rev-vdW-DF2 predicts that OH on Mo(321) with 3.6 preadsorbed N(CH3)2 per nm² (A = 1.11 nm²) has an adsorbate net charge from Bader charge analysis of -0.60 e, a work function change upon adsorption, ΔΦ of 0.02 eV and a largest harmonic frequency of the adsorbed species of 3556 cm⁻¹.
r2SCAN+rVV10 predicts that SiMe3(NHSiMe3) adsorbed on bare rutile TiO2(110) (intact molecule, surface coverage 0.87 nm^-2) has a Q_Bader(adsorbate), net of 0.13 e and a ΔE_vac on adsorption of -1.03 eV.
rev-vdW-DF2 predicts that RhCl(CO)2 adsorbed on Al/Rh-terminated RhAl(110) precovered with 15.8 Rh per nm² (1.01 nm² cell) (remark: the surface itself rearranges) has an adsorbate net charge from Bader charge analysis of -0.50 e, a work function change upon adsorption, ΔΦ of 0.39 eV and a largest harmonic frequency of the adsorbed species of 1827 cm⁻¹.
rev-vdW-DF2 gives CH3N(CH)CH3 on Al-terminated ZrAl3(110) with the ZrAl₃-type (D0₂₃) structure an adsorbate net charge from Bader charge analysis of -1.41 e, a work-function difference between the surface with and without the adsorbate, one adsorbate per 1.47 nm² of -0.47 eV and a largest harmonic frequency of the adsorbed species of 3016 cm⁻¹.
rev-vdW-DF2 predicts that CH3N(CH2)CH2CH2N(CH3)CH3 adsorbed on Al-terminated NiAl(100) has an adsorbate net charge from Bader charge analysis of -1.09 e, a work-function difference between the surface with and without the adsorbate, one adsorbate per 1.0 nm² of -1.55 eV and a largest harmonic frequency of the adsorbed species of 3016 cm⁻¹.
rev-vdW-DF2 predicts that Si2H6 adsorbed on Si-terminated IrSi(011) (axes b < a < c) precovered with 2.5 CH2CHCH2 per nm² (A = 1.57 nm²) (remark: it may split as it lands) has an adsorbate net charge from Bader charge analysis of 0.00 e, a work function change upon adsorption, ΔΦ of 0.05 eV and a largest harmonic frequency of the adsorbed species of 2163 cm⁻¹.
rev-vdW-DF2 gives adsorbed CHC(O)CCHC on Ir(100) an adsorbate net charge from Bader charge analysis of -0.74 e, a work-function difference between the surface with and without the adsorbate, one adsorbate per 1.19 nm² of 0.13 eV and a largest harmonic frequency of the adsorbed species of 3052 cm⁻¹.
rev-vdW-DF2 gives SiH2I2(ads) on CoSi2(111) (Si-term., 3.6 CO/nm² preadsorbed) (A = 1.12 nm²) an adsorbate net charge from Bader charge analysis of 0.09 e, a work function change upon adsorption, ΔΦ of -0.49 eV and a largest harmonic frequency of the adsorbed species of 2194 cm⁻¹.
rev-vdW-DF2 predicts that HCl adsorbed on Si-terminated PtSi(011) (axes b < a < c) precovered with 6.3 Cl per nm² (1.58 nm² cell) has an adsorbate net charge from Bader charge analysis of -0.01 e, a work function change upon adsorption, ΔΦ of 0.19 eV and a largest harmonic frequency of the adsorbed species of 2757 cm⁻¹.
rev-vdW-DF2 predicts that atomic Cl coadsorbed with a pre-existing O adlayer (13.7 atoms nm⁻²) on Si-terminated NbSi2(10-12) (A = 1.53 nm²) (remark: the surface itself rearranges; the layer rearranges into a lower form than its reference; the layer has a lower arrangement that the search missed; may include a further rebuilding of the surface) has an adsorbate net charge from Bader charge analysis of -0.73 e, a work function change upon adsorption, ΔΦ of 0.03 eV and a largest harmonic frequency of the adsorbed species of 384 cm⁻¹.
rev-vdW-DF2 predicts that OH adsorbed on Rh(211) precovered with 1.7 (EtCp) per nm² (1.78 nm² cell) has an adsorbate net charge from Bader charge analysis of -0.45 e, a work function change upon adsorption, ΔΦ of 0.04 eV and a largest harmonic frequency of the adsorbed species of 3580 cm⁻¹.
rev-vdW-DF2 predicts that Si3H8(ads) on TaSi2(10-12) (Si-term., 7.9 CH3O/nm² preadsorbed) (A = 1.53 nm²) (remark: the surface itself rearranges; the layer rearranges into a lower form than its reference; an adsorbed state may be short-lived; it may split as it lands; the layer has a lower arrangement that the search missed; the search may have missed a lower arrangement of the layer; may include a further rebuilding of the surface) has an adsorbate net charge from Bader charge analysis of 0.01 e, a work function change upon adsorption, ΔΦ of 0.13 eV and a largest harmonic frequency of the adsorbed species of 2167 cm⁻¹.
rev-vdW-DF2 predicts that SiH3SiH2SiH2 adsorbed on the PF3-precovered (2.6 nm⁻²), Ni/Si-terminated NiSi(111) surface (A = 1.16 nm²) has an adsorbate net charge from Bader charge analysis of 0.09 e, a work function change upon adsorption, ΔΦ of -0.15 eV and a largest harmonic frequency of the adsorbed species of 2168 cm⁻¹.
rev-vdW-DF2 predicts that Si2Cl6(ads) on NiSi2(111) (Si-term., 5.2 CO/nm² preadsorbed) (A = 1.15 nm²) has an adsorbate net charge from Bader charge analysis of -0.01 e, a work function change upon adsorption, ΔΦ of -0.18 eV and a largest harmonic frequency of the adsorbed species of 596 cm⁻¹.
rev-vdW-DF2 gives adsorbed W(C6H6) on W(110) (remark: an adsorbate's ring lies on the surface, and has nearly left its metal) an adsorbate net charge from Bader charge analysis of -1.24 e.
rev-vdW-DF2 gives SiCl4 adsorbed on Si-terminated MnP-type RhSi(011) (axes b < a < c) precovered with 7.6 Cl per nm² (1.58 nm² cell) an adsorbate net charge from Bader charge analysis of 0.01 e, a work function change upon adsorption, ΔΦ of -0.01 eV and a largest harmonic frequency of the adsorbed species of 591 cm⁻¹.
r2SCAN+rVV10 predicts that trisilylamine adsorbed on fluorinated rutile SnO2(110), with 4.7 terminal F and 4.7 bridging F per nm² (intact molecule, surface coverage 0.78 nm^-2) (remark: the gap nearly closes, so it's sensitive to the cell and method; at best metastable, as a reacted form is lower in r2SCAN+rVV10) has a Q_Bader(adsorbate), net of 0.33 e and a ΔE_vac on adsorption of -1.01 eV.
r2SCAN+rVV10 gives CoCp(CO)2 adsorbed on Si(111), with one Cl on each top Si atom (intact molecule, surface coverage 0.87 nm^-2) a Q_Bader(adsorbate), net of 0.01 e and a ΔE_vac on adsorption of -0.35 eV.
r2SCAN+rVV10 gives clean monoclinic ZrO2(001) substrate after CO adsorption (intact molecule, surface coverage 0.93 nm^-2) (remark: the surface is metastable, as it has a lower form; a bond of the surface opens) a Q_Bader(adsorbate), net of -0.08 e and a ΔE_vac on adsorption of 0.25 eV.
r2SCAN+rVV10 predicts that Pt(111) with adsorbed SiHCl3 and no other surface species or termination layer (intact molecule, surface coverage 0.94 nm^-2) (remark: at best metastable, as a reacted form is lower in r2SCAN+rVV10) has a Q_Bader(adsorbate), net of 0.05 e and an adsorption-induced work function change of -0.77 eV.
r2SCAN+rVV10 gives AsH3 adsorbed on bare wurtzite ZnO(10-10) (coverage 0.75 per nm², intact) a Q_Bader(adsorbate), net of 0.18 e and a ΔE_vac on adsorption of -0.56 eV.
rev-vdW-DF2 gives Si(CH3)2(CHCH2) adsorbed on the Al/Cu-terminated (001) surface of η2-CuAl, indexed with b < c < a an adsorbate net charge from Bader charge analysis of -1.70 e, a work-function difference between the surface with and without the adsorbate, one adsorbate per 1.23 nm² of 0.14 eV and a largest harmonic frequency of the adsorbed species of 3008 cm⁻¹.
rev-vdW-DF2 gives the Ta(CH3)(NH)Cl adsorbate on an ε-TaN(10-11) slab with N termination (remark: some starts fell apart, so it may be short-lived) an adsorbate net charge from Bader charge analysis of -0.52 e, a work-function difference between the surface with and without the adsorbate, one adsorbate per 1.12 nm² of -0.26 eV and a largest harmonic frequency of the adsorbed species of 3294 cm⁻¹.
rev-vdW-DF2 predicts that SiH3 adsorbed on Co/Si-terminated CoSi(100) precovered with 2.6 acac per nm² (1.56 nm² cell, acac: acetylacetonate) has an adsorbate net charge from Bader charge analysis of 0.05 e, a work function change upon adsorption, ΔΦ of -0.09 eV and a largest harmonic frequency of the adsorbed species of 2123 cm⁻¹.